With HSE06 at r²SCAN's lattice, we obtain for an As antisite on the Ga site paired with a B dopant on a Ga site in zinc-blende GaAs (#216) (Cs geometry, charge q = +2) a mean B–As distance over 4 neighbors of the defect B atom in a 64-site cell with one k-point of 2.167 Å.